Crystal  Space group  System  Theory  Remark  Result
bare Ru(0001) versus hydroxylated monoclinic ZrO2(-111), with 4.5 bridging OH per nm²  -  initial uptake of RuO4 with no inhibitor, precursor at 10 Pa  transition-state theory on r2SCAN+rVV10 (no better than guessing on published processes)  this method missed its lab check on sticking probabilities; first steps on ideal surfaces, not a film's selectivity; the limits are for a further step that takes 1 s or no time; this approach missed its lab check on selectivity; uptake on Ru(0001) may be too high  lower bound on the orders of magnitude by which uptake is faster on Ru(0001) than on ZrO2 at 150 °C 0.0; lower bound on the orders of magnitude by which uptake is faster on Ru(0001) than on ZrO2 at 250 °C 0.3; lower bound on the orders of magnitude by which uptake is faster on Ru(0001) than on ZrO2 at 350 °C 0.7; maximum log10 ratio of uptake rates, Ru(0001) over ZrO2, at 150 °C (upper bound) 3.3; maximum log10 ratio of uptake rates, Ru(0001) over ZrO2, at 250 °C (upper bound) 6.0; maximum log10 ratio of uptake rates, Ru(0001) over ZrO2, at 350 °C (upper bound) 7.7
alpha-quartz SiO2  P3221  N on O's site next to interstitial H, charge -1, spin 1/2, about C1 symmetry, nucleus: O with 2 Si at 1.60 to 1.69 Å, 2.87 Å from the atom with the most spin  PBEsol on HSE06 geometries  this charge is never the stable one  ¹⁷O A_iso -113 MHz; anisotropic part b of the ¹⁷O hyperfine interaction (A∥ = a_iso + 2b) -11.0 MHz; oxygen-17 quadrupole coupling constant (QCC) -4.40 MHz; net spin within the atom's Voronoi cell 0.090 electrons
monoclinic InGaZnO4 (IGZO)  P2/m, No. 10  (V_Zn–V_Zn) defect complex, Ga and Zn ordered in rows, charge -1, spin 1/2, about C1 symmetry, nucleus: In with 6 O at 2.08 to 2.27 Å, 4.67 Å from the atom with the most spin  PBEsol on HSE06 geometries  -  ¹¹⁵In nuclear quadrupole coupling constant 232 MHz; net spin within the atom's Voronoi cell 0.001 electrons
F_O defect in a-In-Ga-Zn-O with a cation ratio of In:Ga:Zn = 3:1:1  -  at an O site originally bonded to Zn at 2.00 Å, Zn at 2.06 Å, In at 2.12 Å, In at 2.21 Å  HSE06  a learned potential made the glass; not checked against measurements; one site in one model; in a larger cell the conduction band may take its electrons  E_c − ε(+/-) -0.88 eV
O diffusion into the Ni/Si-terminated NiSi(111) surface  -  axes b < a < c, 1.3 O atoms/nm², from its most stable site on the surface to that up to 2.15 Å deep  RPBE + harmonic transition-state theory on rescaled rev-vdW-DF2 geometries and vibrations  not checked against measurements; rough, as the saddle is mainly a motion of other atoms; the saddle leads to a state with a displaced host atom  log10 of the rate coefficient in 1/s at 200 °C -25.5; log10 of the rate coefficient in 1/s at 300 °C -18.8; log10 of the rate coefficient in 1/s at 400 °C -14.1
the gas-phase dissociative electron attachment e⁻ + Zn(SiCl3)Cl → ZnCl + SiCl3⁻  -  -  B2GP-PLYP-D3(BJ)//ωB97X-D3(BJ)  not checked against measurements  minimum energy thermochemically required for the reaction at 0 K 0.18 eV
(111) superlattice composed of the perovskites SrTiO3 and CaTiO3  -  2 and 2 cation planes in turn, stress-free  r2SCAN+rVV10  not checked against measurements  total energy minus the combined energy of 0.5 SrTiO3 and 0.5 CaTiO3, each in the perovskite structure 70.0 meV per formula unit
the gas-phase reaction P(NEt2)3 + H2O → P(NEt2)2(OH) + HNEt2  -  -  r2SCAN-D4//PBE0-D3(BJ)  not checked against measurements; the barrier from the reactants' complex may be much higher  one-step barrier height in enthalpy at 298 K with respect to the free reactants 109.0 kJ mol⁻¹